Simulation summary

According to DFT-HSE06, Mg on Hf's site near the interface of monoclinic HfO2(001) on amorphous SiO2 (m-HfO<sub>2</sub>, 1.2 Å from interface 2, 7×O coordination) (remark: one site in one model; involves a charge at which the stack's own anions bond to each other; this method missed its lab check) has an effective correlation energy U (charge +1) of -0.49 eV, an effective correlation energy U (charge 0) of 0.61 eV and an effective correlation energy U (charge -1) of 0.03 eV.
At the rev-vdW-DF2 level, a 5-atom Fe cluster on bare GaN(10-10) (lowest form found, unreacted with the surface) (remark: the same calculation in r2SCAN+rVV10 missed its lab check; the intact adatom is only metastable; rests on an intact structure that is metastable against reacting with the surface) shows an energy to detach one atom as an isolated adatom of 1.68 eV.
According to DFT-r2SCAN, S on O's site in HfZrO4 (Pc) (on the O site with 2 Hf + 2 Zr neighbours at a mean 2.19 Å, net spin 0 μB at charge +6 and 1 μB at charge +5) (remark: it has rearranged away from the named sites; one charge is never the lowest (negative U); an unsure charge correction; the carrier changes its orbital on the way; a lower structure may be missing; such barriers missed their lab check, and real ones can be far lower) has a Marcus capture barrier (electron capture at charge +6) of 0.04 eV.
According to r²SCAN+rVV10, Fe4 cluster adsorbed on clean MgO(100) (lowest in energy among the flat-lying isomers) has a shortest Fe-Fe distance within the cluster of 2.28 Å, a shortest distance to a surface O atom of 2.02 Å, a net Bader charge on the cluster of -0.18 e, a net Hirshfeld spin moment on the cluster of 13.6 μB and an adhesion energy against the free cluster frozen in this shape (positive if bound) of 3.38 eV.
According to HSE06-D3(BJ)//r²SCAN+rVV10, the reaction O-H* + GaMe2Cl → O-GaMeCl* + CH4 (first ligand exchange) on (010)-oriented β-Ga<sub>2</sub>O<sub>3</sub> with a hydroxylated surface, 5.8 terminal and 5.8 bridge-bonded OH per nm² (1.37 nm² surface cell) (remark: r2SCAN+rVV10 missed its lab check on barriers; a lower path may exist) has an activation barrier (from the adsorbed state) of 1.38 eV, a transition-state energy (relative to the separated reactants) of -0.22 eV and a reverse barrier (from the adsorbed products) of 1.44 eV.
At the r²SCAN with half a core hole level, the O atom (of those within 4 Å) whose 1s level changes most at an O vacancy (charge 0) in amorphous In-Zn oxide (In:Zn = 1:1) (remark: such values missed their lab check; a learned potential made the glass; some sites may ionize in a larger cell; some sites aren't minima in HSE06; some sites include a lasting rearrangement of the glass) shows a scatter (1σ) of the shift of the centroid of the O K-edge absorption (over 25 sites) of 0.19 eV, a shift of the centroid of the O K-edge absorption (relative to the same atom without the defect, mean over the 10 sites where it's bonded to 2 In and 2 Zn) of -0.21 eV, a shift of the centroid of the O K-edge absorption (relative to the same atom without the defect, mean over the 3 sites where it's bonded to 3 In and 1 Zn) of -0.06 eV and a shift of the centroid of the O K-edge absorption (relative to the same atom without the defect, mean over the 7 sites where it's bonded to 1 In and 3 Zn) of -0.16 eV.
According to r²SCAN+rVV10, a Ru atom (in O4Ru; bonded to 4 O) of reacted RuO4 (inserted into a surface bond) on 2×1-reconstructed Ge(100) slab with both atoms of every dimer singly Cl-terminated (areal coverage of 0.78 per square nanometer) (remark: other products may be lower) has a shortest bond length Ru-O of 1.63 Å, a longest bond length Ru-O of 2.10 Å and a height above the adsorbate-free surface's top heavy atom of -0.7 Å.
According to DD-RSH-CAM, interstitial B in CuAu-ordered Ga<sub>0.5</sub>Al<sub>0.5</sub>As (alloy with an ordered atomic arrangement) (remark: a lower state may be missing; a charge may not be stable; this method missed its lab check on levels) has a zero phonon line (hole capture at charge 0) of 1.35 eV and a relaxation energy (hole capture at charge 0) of 0.84 eV.
At the r²SCAN+rVV10 level, the band of the symmetric N-H stretch of weakly hydrogen-bonded NH2 bonded to Si (one mode per cell) at the reacting site after the step N-H* + Hf(NEtMe)4 → N-Hf(NEtMe)3* + HNEtMe on (0001) face of beta-Si<sub>3</sub>N<sub>4</sub> carrying 6.0 NH<sub>2</sub> sites and 6.0 NH sites per nm² (cell area 1.5 nm²) (remark: not checked against measurements; the product may have lower forms) shows an infrared intensity (per cell, field normal to the surface) of 7.6 km/mol.
According to rev-vdW-DF2, surface CHNH splitting into CH and NH, all adsorbed, on Al/Ni-terminated NiAl(110) precovered with 5.3 Al(CH<sub>3</sub>) per nm² (surface cell area 0.94 nm²) has a C-N distance in the transition state (breaking bond) of 1.91 Å, a magnitude of the transition state's imaginary frequency (rigid slab) of 485 cm-1, a net Bader charge on the adsorbate in the transition state of -1.89 e and a zero-point correction to the forward barrier of -0.08 eV.
At the LAK on r²SCAN geometries level, an O atom (bonded to 4 In; 3.53 Å from the defect) at an O vacancy (charge 0; the missing O was bonded to 2 In and 1 Ga; nearest metals In at 1.7 Å, In at 1.9 Å, Ga at 2.6 Å, Ga at 3.1 Å and Ga at 3.4 Å) in amorphous oxide with a metal composition of In:Ga:Zn = 3:2:1 (remark: such values missed their lab check; a learned potential made the glass) shows a quadrupole coupling C_Q of ¹⁷O of 1.71 MHz.
At the LAK with a full core hole on r²SCAN geometries level, the mean spectrum of 8 random O atoms in amorphous oxide with a metal composition of In:Ga:Zn = 3:1:2 (melt-quench model no. 5, without defects, 1 eV smearing, energy calibration from the experimental ZnO peak position) (remark: not checked against measurements; a learned potential made the glass) shows a peak cross-section of the O K-edge absorption (the only peak) of 0.92 Mb.